compound; system; theory; remark; Arrhenius activation energy of molecular desorption at 250 °C [eV]; log₁₀ of the Arrhenius prefactor for desorption of the intact molecule, in s⁻¹, at 250 °C; log10(k_des/s⁻¹) for molecular desorption at 150 °C; log10(k_des/s⁻¹) for molecular desorption at 250 °C; log10(k_des/s⁻¹) for molecular desorption at 350 °C; log10(k_des/s⁻¹) for molecular desorption at 450 °C
amorphous HfO2 with 6.7 OH per nm²; "H2O adsorbed on a full inhibitor layer of ethanethiol (bound by EtSH + OH* → C2H5S* + H2O; 3.3 per nm²), 1.19 nm² cell"; transition-state theory on r2SCAN+rVV10; "this method missed its lab check on layers' densities and losses; one patch of a glass that a learned potential made; the reference surface relaxed to a lower form"; 0.62; 16.0; 8.6; 10.0; 11.0; 11.6